r²SCAN gives Si_3≡Si• + NH2 near the HfO2/Si(001) interface (interface 2 (lower Si(001) face in contact with HfO2), 0.7 Å into the Si) (remark: one site in one model; the site was built around H, so may be tight; a lower structure may be missing; the passivant also bonds to other atoms; its depth differs with its charge; not checked against measurements) a binding energy with respect to a gas-phase NH2 radical, positive when bound, with charge q = 0 before and after of 4.76 eV, an E_bind (> 0 for bound) with respect to free NH2•, E_F at VBM(Si) of 4.62 eV, a ΔE_b (positive if bound) vs. free •NH2, E_F = (E_VBM + E_CBM)/2 of Si of 4.24 eV and an E_bind (gas-phase NH2 radical reference, >0 = bound), E_F = E_CBM of Si of 3.86 eV.
DD-PBE0 on HSE06 geometries gives a Hf-on-Si substitution paired with a Zr-on-Si substitution in alpha-quartz silicon(IV) oxide (charge +1, spin 1/2, about C1 symmetry, nucleus: Zr with 6 O at 1.90 to 2.82 Å, part of the defect, 2.19 Å from the atom with the most spin) (remark: the isotropic part is numerically unsure by about 3 MHz; the isotropic part lacks core polarization) a ⁹¹Zr Fermi contact term A_iso of 18.2 MHz.